1. a free-standing (010) film of 6 cation layers cut from monoclinic (P21/c) HfO2, 2×1 cell, bare: one-shot HSE06 on r²SCAN+rVV10 orbitals and geometries (remark: not checked against measurements) surface energy (mean of both faces) 1.43 J/m2, energy relative to the bulk monoclinic (P21/c) phase 391.3 meV per cation
2. polar o-phase (Pca21) ZrO2 (010) film with 8 layers of metal ions and vacuum on both sides, bulk polarization along c, pristine surfaces: r²SCAN on r²SCAN+rVV10 geometries (remark: not checked against measurements) surface energy (mean of both faces) 1.86 J/m2, energy relative to the bulk monoclinic (P21/c) phase 439.5 meV per cation, energy of the crystal that it was cut from relative to the bulk monoclinic (P21/c) phase 50.0 meV per cation, magnitude of the difference between its faces' vacuum levels 0.00 eV